DFT results

monoclinic Sc₂V₂As₃PO₁₆ in Cm by evGW0@r2SCAN => computed band gap 3.63 eV
(0 1 0) monoclinic Be₂HgZnSe₄ surface in Cm, 5.8 Å film by r²SCAN => computed band gap 2.17 eV
orthorhombic Au₅Cu₆Zn in Immm by HSE06 => computed band gap 0.00 eV
3R-WS2 in R3m by GW (G0W0 from r2SCAN) => computed band gap 1.47 eV; vs lab value: optical gap 2.07 eV (3R)
tetragonal BaPtPdIn₂ in P4/nmm by HSE06 => computed band gap 0.00 eV
Ba2SrCaTe4 in P2/m by HSE06 => computed band gap 2.28 eV
orthorhombic NiGe in Pnma by PBEsol+DMFT => computed band gap 0.00 eV
(0 0 1) tetragonal ordered Ta₀.₂Nb₀.₈ surface in I4/m, 9.8 Å film by LDA => computed band gap 0.00 eV